Computed values

r2SCAN run on monoclinic AgBiO2 (P21/m, monoclinic) finished: magnetic moment = 0.00 μB/atom